First-principles data

Within r2SCAN, an O atom (bonded to 1 In and 2 Ga at 1.86 to 2.05 Å) in amorphous InGaZnO4 of low density (4.75 g/cm³) (defect-free, quenched sample 1) (remark: such values missed their lab check; a learned potential made the glass) is found to have a ¹⁷O quadrupole coupling C_Q (eQV_zz/h) of 5.95 MHz and a quadrupolar asymmetry parameter ηQ of 0.34.
An O atom (bonded to 2 In and 2 Zn; 3.52 Å from the defect) at an O vacancy (charge +2; the missing O was bonded to 2 In and 1 Zn; nearest metals In at 2.6 Å, In at 2.6 Å, Zn at 2.9 Å, Ga at 3.1 Å and In at 3.5 Å) in amorphous In-Ga-Zn-O (In:Ga:Zn = 3:1:1) was studied in HSE06 on r2SCAN geometries (remark: such values missed their lab check; a learned potential made the glass; includes a lasting rearrangement of the glass), where its ¹⁷O quadrupole coupling C_Q (eQV_zz/h) equals 3.28 MHz.